DFT results

[r2SCAN+rVV10] β-Si3N4(0001) with 6.0 OH and 6.0 NH per nm², after replacing 6.0 OH per nm² by Br, 1.50 nm² cell (remark: the starting surface has a lower form): valence band edge of the top half of the slab, referenced to the vacuum level = -6.43 eV, lowest empty level of the top half of the slab, measured from vacuum = -1.38 eV
[PBEsol on HSE06 geometries] wurtzite AlN (P63mc, hexagonal), point defect Ni_Al, charge +1, spin 1, about C3v symmetry, nucleus: Ni with 4 N at 1.89 to 1.93 Å, part of the defect and with the most spin (remark: not checked against measurements; may be spin-contaminated): NQCC of ⁶¹Ni = 34.6 MHz
[PBEsol ΔSCF on r2SCAN geometries] m-phase HfO2(001) contacted on both sides by Ti3AlC(001), Ti atom (bonded to 1 C at 2.23 Å, 1 N at 2.23 Å, 3 Al at 2.68 to 2.94 Å and 1 Hf at 3.20 Å; bonded to the added N; in the electrode's outer plane) at N on O's site (1.7 Å into the monoclinic HfO2(001) from the electrode's outer plane) in a stack (remark: atoms' shifts narrowly missed their lab check; one small model of the interface; atoms move off their sites; the stack's own moments are left out): ΔEB(Ti 2p) relative to the same atom in the defect-free system = -0.10 eV, initial-state term of ΔEB(Ti 2p) relative to the same atom in the defect-free model = -0.09 eV, final-state (screening) contribution to the Ti 2p binding energy shift relative to the same atom in the defect-free structure = -0.01 eV
[rev-vdW-DF2 on r2SCAN+rVV10 geometries] lone Au atom on a substrate-free pristine 1T-ZrS2 single layer (remark: not checked against measurements): penetration barrier through the sheet from the most stable site = 2.03 eV
[PBEsol on HSE06 geometries] Si(001)/SiO2/Hf0.5Zr0.5O2 stack, interstitial H (charge +1; 1.4 Å into the amorphous Hf0.5Zr0.5O2 from the SiO2/Hf0.5Zr0.5O2 interface nearest the channel's lower face; nearest its centre are H at 0.0 Å, O at 1.0 Å and O at 1.9 Å) in a stack (remark: atoms' shifts narrowly missed their lab check; one small model of the interface): initial-state contribution to the defect-induced Zr 3d binding-energy shift of an atom 2.8 Å from the defect's center = 0.05 eV, initial-state contribution to the defect-induced O 1s binding-energy shift of an atom 2.9 Å from the defect's center = 0.01 eV, initial-state contribution to the defect-induced Si 2p binding-energy shift of an atom 3.1 Å from the defect's center = 0.28 eV, defect-induced initial-state O 1s binding-energy shift averaged over 2 atoms 3.2 Å from the defect center (lower-valued of 2 site types at that distance) = 0.02 eV, defect-induced O 1s XPS binding energy shift in the initial-state approximation, averaged over the 2 atoms forming the higher-valued of 2 sets located 3.2 Å from the center of the defect = 0.16 eV, defect-induced O 1s core-level binding energy shift (initial-state approximation, mean of 2 atoms at 3.5 Å from the defect centre) = -0.11 eV
[harmonic transition-state theory on rev-vdW-DF2] dissociation of adsorbed cyclo[CH2CH2CH2CH2CH] into adsorbed cyclo[CH2CH2CH2CHCH] and adsorbed H on the Al/Cu-terminated η2-CuAl(001) slab (axis convention b < c < a) (remark: this method missed its lab check on barriers): log10 k_fwd (s⁻¹) at 200 °C = 2.2, log10 k_fwd (s⁻¹) at 300 °C = 4.1, log10 k_fwd (s⁻¹) at 400 °C = 5.5, log10 of the backward rate constant in site⁻¹ s⁻¹ at 300 °C and unit coverages = 4.8
[HSE06-D3(BJ)//r2SCAN+rVV10] hydroxylated α-cristobalite SiO2(101) (single silanols, 4.9 OH/nm²), reaction O-WF5* + MeNH2 → O-WF4(NHMe)* + HF (co-reactant's ligand exchange; following O-H* + WF6 → O-WF5* + HF; the grafted W is bonded to one O of the surface), lateral cell size 1.63 nm² (remark: r2SCAN+rVV10 missed its lab check on barriers; a higher saddle may lie on the way): activation energy from the adsorbed state = 0.89 eV, transition-state energy relative to the separated reactants = -0.05 eV, barrier for the reverse step from an intermediate = 0.83 eV, overall energy barrier including desorption (largest rise from any state to a subsequent one) = 0.89 eV
[RPBE//rev-vdW-DF2] reaction TiCp2* → Ti(Cp)* + (Cp)* on Si/Ti-terminated C54-TiSi2(131) (axes a < b < c) (remark: this method puts whole depositions too far uphill; an adsorbate's ring lies on the surface, and has nearly left its metal): reaction energy at infinite separation of the adsorbed species = -0.41 eV
[HSE06 on r2SCAN geometries] amorphous 2:3:1 indium-gallium-zinc oxide, Ga atom (bonded to 4 O; 3.98 Å from the defect) at an O vacancy (charge 0; the missing O was bonded to 1 In and 2 Ga; nearest metals Ga at 1.5 Å, In at 1.9 Å, Ga at 2.4 Å, Ga at 3.3 Å and Ga at 3.7 Å) (remark: such values missed their lab check; a learned potential made the glass): ⁷¹Ga quadrupole coupling constant (C_Q) = 28.1 MHz
[harmonic transition-state theory on RPBE//rev-vdW-DF2] the reaction CHNH2* → CNH2* + H* on Pt(111): log10 k_fwd (s⁻¹) at 200 °C = 9.1, log10 k_fwd (s⁻¹) at 300 °C = 10.0, log10 k_fwd (s⁻¹) at 400 °C = 10.7, log10 of the backward rate constant in site⁻¹ s⁻¹ at 300 °C and unit coverages = 2.6
[LAK on r2SCAN geometries] amorphous 1:2:1 indium-gallium-zinc oxide, O atom (bonded to 1 In and 2 Ga; 3.67 Å from the defect) at interstitial H (charge +1; as a hydroxyl; nearest metals In at 2.6 Å, Zn at 2.7 Å, In at 2.8 Å, Zn at 2.9 Å and In at 3.0 Å) (remark: such values missed their lab check; a learned potential made the glass): NQCC C_Q for ¹⁷O = 4.28 MHz
[RPBE//rev-vdW-DF2] the reaction HCOOH* → CHOH* + O* on Mo(110) precovered with 2.9 (CH3)3CN per nm², 1.75 nm² cell (remark: the clean surface's cell may differ in width): ΔETS relative to the clean surface (gas-phase reference for both) = 0.76 eV
[HSE06 at r2SCAN's lattice] diamond cubic Si, S_Si-Se_Si pair, charge +1, C3v symmetry, atom: the defect's S, with 3 Si as neighbours: highest single-atom vibrational wavenumber in a 64-site cell with one k-point and all other atoms frozen = 305 cm^-1
[rev-vdW-DF2] AlF adsorbed on Al-terminated Ni2Al3(10-11) (remark: this method missed its lab check on binding energies): harmonic Gibbs free energy of adsorption at 10 Pa and 200 °C = -0.86 eV, harmonic Gibbs free energy of adsorption at 10 Pa and 300 °C = -0.62 eV, harmonic Gibbs free energy of adsorption at 10 Pa and 400 °C = -0.40 eV
[LAK ΔSCF on r2SCAN geometries] amorphous indium zinc oxide with an atomic In:Zn ratio of 2:1, O atom (of a hydroxyl; neighbours In at 2.22 Å (which has 5 O), In at 2.30 Å (5 O), In at 2.44 Å (6 O); H at 0.975 Å; 0.98 Å from the defect) at two interstitial H from a split H2 (charge 0; as one H on metal and a hydroxyl; the metals nearest to either H are Zn at 1.7 Å, In at 2.1 Å, In at 2.6 Å, In at 2.8 Å and In at 2.9 Å) (remark: a learned potential made the glass): O 1s XPS binding energy shift vs. the mean over O atoms in the defect-free film = 1.77 eV
[GGA-PBEsol] V/Ir(111) (single adatom) (remark: the same calculation in r2SCAN+rVV10 missed its lab check on barriers): adatom migration barrier for hopping in the most favorable direction = 0.526 eV
[optB88-vdW//rev-vdW-DF2] the reaction Co(iPr-amd)2* → Co(iPr-amd)* + iPr-amd* on Si-terminated CoSi2(111) precovered with 6.1 H per nm², 1.49 nm² cell, iPr-amd: N,N'-diisopropylacetamidinate (remark: the same calculation in rev-vdW-DF2 missed its lab check on clean surfaces' barriers; the barrier may be far too high, as the path may not begin at the reactant's lowest pose; a lower path may have been missed; any barrier to entering the layer is left out): saddle-point energy with respect to the gaseous reactant = -1.57 eV
[r2SCAN+rVV10] Ge(110)–H (one H per surface Ge) after uptake of 1.5 O per nm², A = 1.36 nm² per surface cell (remark: from a provisional projection): mean O-Ge ICOHP for added O bonded to 1 Ge and 1 H = -6.92 eV, ICOBI O–Ge bond order averaged over added O with 1 Ge and 1 H neighbors = 0.80, mean O-H ICOHP for added O bonded to 1 Ge and 1 H = -9.30 eV, mean ICOBI(O–H) bond order, added O bonded to 1 Ge and 1 H = 0.79
[rev-vdW-DF2//r2SCAN+rVV10] ZrF4 in the amorphous phase, reaction Zr* + 4 F* + 2 PMe3(g) → Zr vacancy + ZrF4(PMe3)2(g) at a top Zr atom (originally bonded to 6 F), A = 1.39 nm² per surface cell (remark: not checked against measurements; one site of one small amorphous model): overall reaction energy, normalized per atom removed = 0.98 eV
[ωB97M-V/SMD//B3LYP-D4 with no outer waters] [Cd(HSO4)(H2O)5]+ (solvent: water), octahedral, singlet, ligand bound by 1 sulfuryl O, protonated at sulfuryl O; ligand, in any protonation state: sulfate: Wiberg bond order of the Cd–O bond to the ligand's sulfuryl group = 0.10, WBI_min(Cd–OH2) = 0.09, maximum cadmium–water bond order (Wiberg) = 0.12
[r²SCAN] hexagonal TaN (P-6m2, hexagonal), vacancy-mediated Zn diffusion, substitutional on the N site, paired with V_N (remark: not checked against measurements; activation energies built on it missed their lab check): migration energy in the (001) plane = 3.72 eV, upper bound on the 3D migration barrier = 5.76 eV, maximum saddle-point energy of the dopant-moving jumps, with the lowest dopant–vacancy pair as zero = 1.12 eV
[ωB97X-D3(BJ)] gaseous Sc(OH)(OEt)2⁻, doublet, anion of: diethoxo(hydroxo)scandium: energy of zero-point vibrations = 4.106 eV
[GGA-PBEsol] adsorbed copper cluster of 5 atoms on clean IrO2(110), without surface reaction (remark: the same calculation in r2SCAN+rVV10 missed its lab check; may include a change of the surface itself; the thin slab distorts): heaped or upright minus flat-lying energy difference = -0.49 eV
[r2SCAN+rVV10] bare (001)-oriented monoclinic ZrO2 surface, etch step *ZrF3 + HF(g) → *ZrF3-F + H (on 1 F) (HF splitting its H-F bond; once the site has reacted with 3 HF), 1.07 nm² slab model (remark: the surface is metastable, as it has a lower form; charges from the smooth valence density): net Bader charge on the O atom involved in the reaction at the transition state = -1.29 e, net Bader charge on the Zr atom involved in the reaction at the transition state = 2.76 e, net Bader charge on the F atom involved in the reaction at the transition state = -0.80 e, net Bader charge on the H atom involved in the reaction at the transition state = 0.77 e